| formula | symmetry | functional | remark | highest phonon wavenumber at q = 0 (without LO–TO splitting) [cm-1] |
|---|---|---|---|---|
| LiAuF6 | R-3 | LDA | without LO-TO splitting | 626 |